Calculated properties

Formula & Case & Functional & Remark & Migration barrier E$_{m}$ [eV] & Migration volume (positive if pressure raises the barrier) [Å^3] & dE_m/dε for in-plane biaxial strain, (001) plane (ε > 0 in tension) [meV/%] & min. dE_m/dε over orientations (uniaxial stress ∥ [100], tensile ε > 0) [meV/%] & Maximum strain derivative of the migration barrier over orientations, uniaxial stress along [100] (tensile strain positive) [meV/%] \\
\hline
anatase titanium dioxide & W–vacancy pair moving on the Ti sublattice, path: the lowest for long-range travel along one line, charge -2 & HSE06 & not checked against measurements & 2.86 & 2.5 & 225 & 66 & 112 \\